Simulation summary

When a near-interface As vacancy complexed with 2 H atoms at Al₂O₃/cation-terminated In₀.₅Ga₀.₅As(001) (2.0 Å into In₀.₅Ga₀.₅As from interface 1 (cation-terminated top (001) face of In₀.₅Ga₀.₅As, in contact with Al₂O₃)) is calculated with r2SCAN (remark: one site in one model; a metastable level in HSE06; the passivant doesn't stay bonded at the defect; includes a wider rearrangement of the stack; its depth differs with its charge; the same calculation in HSE06 missed its lab check), the ε(+3/+2) − E_VBM, In₀.₅Ga₀.₅As is 0.18 eV.